First-principles data

We ran LC-ωPBE on a •N≡Ga3 center near the Si3N4 interface with polar Al0.25Ga0.75N surfaces (0.9 Å into the Al0.25Ga0.75N from interface 2, the N face, (000-1), of Al0.25Ga0.75N against Si3N4, total charge 0, reaction: N• + H2 → N-H + H) (remark: one path at one site in one model; the released atom ends up bonded, not free; the start is hardly a minimum; not checked against measurements) and found that its ΔEIS vs. DB⁰ + H2(g) is 0.77 eV.
We ran r²SCAN+rVV10 on the arsenic dangling bond with two Ga back-bond neighbors near the interface between Al2O3 and As-terminated GaAs(001) (0.7 Å into the GaAs from interface 1, the upper As-terminated (001) face of GaAs against Al2O3, total charge 0, reaction: As• + H2 → As-H + H) (remark: one path at one site in one model; the released atom ends up bonded, not free; not checked against measurements) and found that its ΔEIS vs. DB⁰ + H2(g) is 0.10 eV and its reaction energy from isolated reactants to isolated products is 1.76 eV.
When an N dangling bond (backed by two Si) near the interface of Si3N4 on the polar faces of GaN (5.5 Å into the amorphous Si3N4 from interface 1, the Ga face, (0001), of GaN against Si3N4, total charge 0, reaction: N• + H2 → N-H + H) is calculated with r²SCAN+rVV10 (remark: one path at one site in one model; the released atom ends up bonded, not free; the start is hardly a minimum; not checked against measurements), the ΔEIS vs. DB⁰ + H2(g) is 0.98 eV.
We ran r²SCAN+rVV10 on a Si dangling bond (backed by two Si and one Ge, a model of the Pb1 centre) near the interface of SiO2 on fully strained Si0.75Ge0.25(001) (a∥ = a_Si) (1.0 Å into the Si0.75Ge0.25 from interface 1, total charge 0, reaction: Si• + H2 → Si-H + H) (remark: one path at one site in one model; the same calculation in HSE06 missed its lab check) and found that its ΔEIS vs. DB⁰ + H2(g) is 0.02 eV, its energy of the transition state with respect to the neutral dangling bond plus free H2 is 1.24 eV, its final-state energy, EFS, with the bare neutral dangling bond and H2 in the gas phase as the energy zero is 1.16 eV and its reaction energy from isolated reactants to isolated products is 1.31 eV.
We ran r²SCAN+rVV10 on an As DB with three Ga back bonds near the HfO2/(110) GaAs interface (1.2 Å into the GaAs from interface 2, the lower (110) face of GaAs against HfO2, total charge 0, reaction: As• + H2 → As-H + H) (remark: one path at one site in one model; the released atom ends up bonded, not free; not checked against measurements) and found that its ΔEIS vs. DB⁰ + H2(g) is 0.28 eV, its energy of the transition state with respect to the neutral dangling bond plus free H2 is 1.03 eV, its final-state energy, EFS, with the bare neutral dangling bond and H2 in the gas phase as the energy zero is 0.26 eV and its reaction energy from isolated reactants to isolated products is 1.64 eV.
When a •N≡Ga3 center near the SiO2 interface with polar Al0.25Ga0.75N surfaces (1.0 Å into the Al0.25Ga0.75N from interface 2, the N face, (000-1), of Al0.25Ga0.75N against SiO2, total charge 0, reaction: N• + H2 → N-H + H) is calculated with r²SCAN+rVV10 (remark: one path at one site in one model; not checked against measurements), the ΔEIS vs. DB⁰ + H2(g) is 0.60 eV, the energy of the transition state with respect to the neutral dangling bond plus free H2 is 0.97 eV, the final-state energy, EFS, with the bare neutral dangling bond and H2 in the gas phase as the energy zero is 0.10 eV and the reaction energy from isolated reactants to isolated products is 0.06 eV.
When a near-interface Si dangling bond with three Si back-bonds at Al2O3/Si(001) (0.9 Å into the Si from interface 1, the upper (001) face of Si against Al2O3, total charge 0, reaction: Si• + H2 → Si-H + H) is calculated with DFT-HSE06 (remark: one path at one site in one model; the bonds that change differ from those named; the released atom ends up bonded, not free; this method missed its lab check), the ΔEIS vs. DB⁰ + H2(g) is 0.39 eV, the energy of the transition state with respect to the neutral dangling bond plus free H2 is 1.33 eV, the final-state energy, EFS, with the bare neutral dangling bond and H2 in the gas phase as the energy zero is -0.12 eV and the reaction energy from isolated reactants to isolated products is 1.38 eV.
When a Si dangling bond backed by three C near the nitrided SiO2/4H-SiC interface on the polar faces (0.7 Å into the 4H-SiC from interface 1, the Si face, (0001), of 4H-SiC against nitrided SiO2, total charge 0, reaction: Si• + H2 → Si-H + H) is calculated with RPBE (remark: one path at one site in one model; the same calculation in HSE06 missed its lab check), the ΔEIS vs. DB⁰ + H2(g) is 0.47 eV and the reaction energy from isolated reactants to isolated products is 0.90 eV.
We ran DFT-HSE06 on Ge_2O≡Ge dangling bond near the Ge(001)/Al2O3 interface (0.3 Å into the Ge from interface 2, the lower (001) face of Ge against Al2O3, total charge 0, reaction: Ge• + H2 → Ge-H + H) (remark: one path at one site in one model; the released atom ends up bonded, not free; an end point may not be fully relaxed; the path dips below its start; not checked against measurements) and found that its ΔEIS vs. DB⁰ + H2(g) is 0.37 eV.
We ran r²SCAN+rVV10 on a Si dangling bond (backed by one Ge, one O and one Si) near the interface of HfO2/SiO2 on Si0.5Ge0.5(001) strained to Si (0.7 Å into the Si0.5Ge0.5 from interface 1, the upper (001) face of Si0.5Ge0.5 against SiO2, total charge 0, reaction: Si• + H2 → Si-H + H) (remark: one path at one site in one model; the released atom ends up bonded, not free; the same calculation in HSE06 missed its lab check) and found that its ΔEIS vs. DB⁰ + H2(g) is -0.02 eV, its energy of the transition state with respect to the neutral dangling bond plus free H2 is 0.83 eV and its reaction energy from isolated reactants to isolated products is 1.09 eV.
When Si_2O≡Si dangling bond near the Si(001)/HfSiO4 interface (0.7 Å into the Si from interface 1, the upper (001) face of Si against HfSiO4, total charge 0, reaction: Si• + H2 → Si-H + H) is calculated with DFT-r2SCAN (remark: one path at one site in one model; the released atom ends up bonded, not free; the same calculation in HSE06 missed its lab check), the ΔEIS vs. DB⁰ + H2(g) is 0.13 eV, the energy of the transition state with respect to the neutral dangling bond plus free H2 is 0.76 eV and the reaction energy from isolated reactants to isolated products is 1.10 eV.
When a dangling bond on an In atom bonded to two As and one O, close to the interface of In-terminated InAs(001) with HfO2 (0.3 Å into the InAs from interface 1, the upper cation-terminated (001) face of InAs against HfO2, total charge 0, reaction: In• + H2 → In-H + H) is calculated with RPBE (remark: one path at one site in one model; the released atom ends up bonded, not free; an end point may not be fully relaxed; not checked against measurements), the ΔEIS vs. DB⁰ + H2(g) is 0.49 eV, the energy of the transition state with respect to the neutral dangling bond plus free H2 is 1.84 eV and the reaction energy from isolated reactants to isolated products is 2.30 eV.